* LaB6 (space group Pm-3m, #221), carbon substituting for boron, 1 of 24 replaced: DFT-PBEsol average DOS within approximately ±0.4 eV of the Fermi level 0.132 states/eV per atom
* LiMgAg2 (space group P4/mmm, #123): DFT-PBEsol average DOS within approximately ±0.4 eV of the Fermi level 0.343 states/eV per atom
* Ta2NbN3 (space group Amm2, #38), chlorine substituting for nitrogen (next to 2 Nb and 4 Ta), 1 of 15 replaced: DFT-r2SCAN average DOS within approximately ±0.4 eV of the Fermi level 0.189 states/eV per atom
* W2MoCrN4 (space group P-3m1, #164): DFT-r2SCAN (remark: doubtful) average DOS within approximately ±0.4 eV of the Fermi level 0.463 states/eV per atom
* Ti4InAlC2 (space group P-6m2, #187), neutral carbon vacancy, 32-atom supercell: DFT (LDA) average DOS within approximately ±0.4 eV of the Fermi level 0.474 states/eV per atom
* Ru2RhPt (space group Pmm2), Au substituting for Ru (next to 2 Pt, 4 Rh and 6 Ru), 12.5% Au: DFT-PBEsol average DOS within approximately ±0.4 eV of the Fermi level 1.274 states/eV per atom
* SnSi5C4Ge2 (space group P1, #1), neutral silicon interstitial, 24-atom supercell: rev-vdW-DF2 average DOS within approximately ±0.4 eV of the Fermi level 0.152 states/eV per atom
* TaMoS2Se2 (space group P3m1, #156): PBE+D3(BJ) average DOS within approximately ±0.4 eV of the Fermi level 0.357 states/eV per atom
* TaNb2C3 (space group P-3m1, #164), titanium substituting for niobium, 1 of 8 replaced: DFT-PBE average DOS within approximately ±0.4 eV of the Fermi level 0.351 states/eV per atom
* Pt3Hg (space group Pm-3m, #221), gold substituting for mercury, 1 of 8 replaced: DFT-r2SCAN average DOS within approximately ±0.4 eV of the Fermi level 0.851 states/eV per atom
* Ti2IrPtSi4 (space group Pm, #6), biaxially strained by +1.5% in the ordered crystal's own (100) plane: DFT (LDA) average DOS within approximately ±0.4 eV of the Fermi level 0.486 states/eV per atom
* Ti4GaAl3 (space group Pmmm, #47): AM05 average DOS within approximately ±0.4 eV of the Fermi level 0.872 states/eV per atom
* pyrite-type SiAs2 (space group Pa-3): rev-vdW-DF2 average DOS within approximately ±0.4 eV of the Fermi level 0.205 states/eV per atom
* LuTiSi (space group P4/nmm, #129), neutral silicon-on-titanium antisite defect, 24-atom supercell: DFT-PBE average DOS within approximately ±0.4 eV of the Fermi level 0.856 states/eV per atom
* Mg6SnAs (space group Amm2, #38), silver substituting for magnesium (next to 10 Mg and 2 Sn), x_Ag = 4.17%: DFT-PBEsol average DOS within approximately ±0.4 eV of the Fermi level 0.354 states/eV per atom
* HfTa2C3 (space group Immm, #71), neutral hafnium vacancy, 30-atom supercell: DFT (LDA) average DOS within approximately ±0.4 eV of the Fermi level 0.242 states/eV per atom
* Pt3NiSi4 (space group Pmc21, #26): DFT-r2SCAN average DOS within approximately ±0.4 eV of the Fermi level 0.257 states/eV per atom
* WNbS2Se2 (space group P-6m2, #187): DFT-PBE average DOS within approximately ±0.4 eV of the Fermi level 0.395 states/eV per atom
* Pd2GeSi (space group Cm): DFT-PBEsol average DOS within approximately ±0.4 eV of the Fermi level 0.263 states/eV per atom
* La2Zn (space group I4/mcm): DFT-r2SCAN average DOS within approximately ±0.4 eV of the Fermi level 1.106 states/eV per atom, maximum zone-centre phonon frequency ω_max of the modelled cell 205.7 cm⁻¹
* ZrTaB4 (space group P6/mmm, #191): DFT (LDA) average DOS within approximately ±0.4 eV of the Fermi level 0.232 states/eV per atom
* SnBi (space group Imm2, #44), neutral bismuth vacancy, 32-atom supercell at +2.4% (100) epitaxial strain: DFT-r2SCAN average DOS within approximately ±0.4 eV of the Fermi level 0.504 states/eV per atom
* Ag2Au (space group C2/c, #15): DFT-r2SCAN average DOS within approximately ±0.4 eV of the Fermi level 0.248 states/eV per atom
* HfNb2Zr3C3N3 (space group P31m, #157): DFT-PBE average DOS within approximately ±0.4 eV of the Fermi level 0.252 states/eV per atom, Voigt–Reuss–Hill shear modulus 148.2 GPa, E_VRH 371.3 GPa, maximum zone-centre phonon frequency ω_max of the modelled cell 684.2 cm⁻¹, energy of mixing ΔE_mix (reference states: HfZrCN and NbZrCN, both in space group P3m1) 4.394 meV/atom
* A15 Nb3Ga (space group Pm-3n): DFT-PBE average DOS within approximately ±0.4 eV of the Fermi level 1.229 states/eV per atom
* Nb2S3Se (space group P3m1, #156): r²SCAN+D3(BJ)-ATM (remark: doubtful) average DOS within approximately ±0.4 eV of the Fermi level 0.665 states/eV per atom
* Nb2Te3S, sheet: DFT-PBEsol average DOS within approximately ±0.4 eV of the Fermi level 0.783 states/eV per atom
* monoclinic NaNiO2, nitrogen substituting for oxygen, x_N = 25%: DFT-PBE average DOS within approximately ±0.4 eV of the Fermi level 0.258 states/eV per atom, DOS spin polarization near EF 84.30 %, total spin magnetic moment of the cell 1.001 μB, largest local magnetic moment (spin contribution) 0.748 μB
* TaVB4 (space group Immm, #71): revPBE average DOS within approximately ±0.4 eV of the Fermi level 0.388 states/eV per atom
* BeGeCTe (space group I212121, #24), neutral tellurium vacancy, biaxially strained by +3% in the (010) plane (ordered-cell indices), supercell of 32 atoms: DFT (LDA) (remark: doubtful: the average over energy may be far from the value at the Fermi level itself, and can even change the other way) average DOS within approximately ±0.4 eV of the Fermi level 0.235 states/eV per atom
* Mg2PtSi (space group P63/mmc, #194): DFT (LDA) average DOS within approximately ±0.4 eV of the Fermi level 0.232 states/eV per atom
* Pd2Pt4Ge3 (space group Amm2, #38): DFT-PBE average DOS within approximately ±0.4 eV of the Fermi level 0.234 states/eV per atom